LiPbBr3 [#221] by WC (remark: doubtful) → effective mass of electrons 0.57 m_e
CIN [#160], at 2 GPa by DFT-LDA → effective mass of electrons 0.55 m_e
Mg2Pb3S3Se2 [#44], at 2 GPa by r2SCAN meta-GGA → effective mass of electrons 0.30 m_e
SrPb3Zr2S4Te4 [#38] by DFT (PBEsol) (remark: doubtful: the gap is so narrow that the bands may be inverted) → effective mass of electrons 0.21 m_e
C9H6AuClN3PS3 [#2], at 2 GPa by r2SCAN+D4 → effective mass of electrons 4.19 m_e
Zn6Hg2S6TeSe [#44], +1.6% (001) biaxial strain by DFT (PBEsol) → effective mass of electrons 0.09 m_e
NaAl2S3I [#8], in the AgAl2S3I lattice by DFT (PBEsol) → effective mass of electrons 0.36 m_e
Sc2GaF9 [#164] by DFT-LDA (remark: doubtful) → effective mass of electrons 4.07 m_e
C6H10Cl4N4Pd [#2] by rVV10 (remark: doubtful) → effective mass of electrons 2.22 m_e
MgCd7S5Se3 [#156] by r2SCAN meta-GGA → effective mass of electrons 0.15 m_e
Cs2PbHgCl6 [#225], under uniaxial strain of -3.6% in the [111] direction by HSE06 hybrid DFT (remark: doubtful) → effective mass of electrons 0.28 m_e
MgZn5O6 [C222] by r2SCAN meta-GGA (remark: doubtful: the pseudopotential, basis or grid may have caused an error) → effective mass of electrons 0.23 m_e
Rb3Cs3Cd6AsP5 [#157] by r2SCAN meta-GGA → effective mass of electrons 0.07 m_e
CsRbNaAs [#186], at 1 GPa by DFT (PBEsol) → effective mass of electrons 0.14 m_e
Al5AgSeS7 [#160] by r2SCAN meta-GGA → effective mass of electrons 0.33 m_e
NaNCO [Cm] by DFT-LDA → effective mass of electrons 0.66 m_e
AgCuAl2S4 [#121] by DFT (PBEsol) → effective mass of electrons 0.21 m_e
Sr2MnBr6 [#148] by r2SCAN+rVV10 (remark: doubtful) → effective mass of electrons 6.63 m_e
Cu3AgNb4O12 [#1], at 2.5 GPa by r2SCAN meta-GGA → effective mass of electrons 0.98 m_e
corundum-type In2S3, ε = +1% along [11-20], all other strain components zero by DFT (PBEsol) → effective mass of electrons 0.07 m_e
Fr2PtF6 [#225] by r2SCAN meta-GGA → effective mass of electrons 3.04 m_e
BaBi2S4 [#63] by DFT-LDA → effective mass of electrons 0.25 m_e
HAlSeO5 [C2/c], on the lattice of HAlSO5 by r2SCAN meta-GGA → effective mass of electrons 0.61 m_e
RbAgSiBr6 [P312] by r2SCAN meta-GGA → effective mass of electrons 0.81 m_e